Crystal  Space group  Functional  Result
LiCuIn2Te4  I-4  r²SCAN+rVV10  mean electron effective mass 0.14 electron masses
SrGa2O(BO3)2  R32, No. 155  r²SCAN shifted to the HSE06 gap  onset of direct absorption at 1 per μm 5.81 eV; theoretical onset above band gap 0.10 eV; onset of direct absorption at 10 per μm 7.33 eV; direct absorption at 589 nm 0.00 per μm; efficiency of an ideal solar cell 0.5 μm thick by direct absorption 0.0 %